r²SCAN+rVV10 gives GeV2O7 (space group C2/m) a density of 4.45 g/cm³, an energy above competing phases of 116 meV/atom and a cohesive energy of 5.60 eV/atom. r2SCAN meta-GGA predicts that Mn2Sc3In2Ti4N8 (space group P-3m1) has a largest atomic moment of 3.42 μB, a magnetisation of 0.00 T, a size of the spin polarisation at Fermi level of 0.00 % and a lead of parallel spins over the best other order of -31 meV per magnetic atom. an optimally tuned hybrid (PBE-based) gives anorpiment (As2S3) (space group P-1) a tuned share of exact exchange at short range of 25.0 % and a spread of the Wannier function that it's tuned on of 2.19 Å². r2SCAN meta-GGA gives the (101) facet of ordered RhCd0.125Zn0.875Sb (space group Immm) an adsorption energy of whole H2 in r2SCAN of -0.52 eV. HSE06 hybrid DFT gives BiZn2Sb3O12 (space group Cmm2) a calculated band gap of 2.0 eV. r2SCAN meta-GGA gives TiSn2O6 (space group Pbcn) a magnetic moment of 0.0 μB/atom. HSE06 hybrid DFT predicts that Rb6K12Tm6RhV11O48 (space group P31m) (remark: 4f levels left out) has a calculated band gap of 3.0 eV. r²SCAN+rVV10 predicts that zinc blende LiBr has a calculated band gap of 5.6 eV. Measurements on LiBr (rock salt, Fm-3m) find a band gap of 7.6 eV (mostly low-temperature values). r2SCAN meta-GGA gives the (0001) facet of Hf4Zr5N10 (space group P6_3/mmc) a work function of 5.6 eV. r2SCAN meta-GGA gives the (112) facet of ErLuNi (space group Pnma) (NM calculation) (remark: perhaps lowered by a distortion) a surface energy of 1.3 J/m2. r2SCAN meta-GGA predicts that Nb12TlInSi4C6 (space group P-6) has a bulk modulus of 191 GPa. HSE06 hybrid DFT predicts that ZrWTeO8 (space group P2) has a calculated least direct gap of 4.52 eV and a calculated band gap with spin-orbit coupling of 4.43 eV. r2SCAN meta-GGA predicts that Ti7Al4Bi2 (space group P2_1/m) has a volume of 19 Å³/atom. r2SCAN meta-GGA predicts that the (10-14) facet of UZrC2 (space group R-3m) (remark: on (10−14), N next to U, H to C and U) has a barrier to splitting adsorbed NH3 in r2SCAN of 0.55 eV and a transition-state energy for splitting NH3 in r2SCAN of -0.16 eV. the study of adsorption in HSE06 (starting from r²SCAN's structures) predicts that the (10-14) facet of ScTaC2 (space group R-3m) has an adsorption energy of H by HSE06 of -0.84 eV. r2SCAN meta-GGA gives Zr4Pt13Au3 (space group C2/m) a density of 17.63 g/cm³, an energy above competing phases of 34 meV/atom and a cohesive energy of 6.19 eV/atom.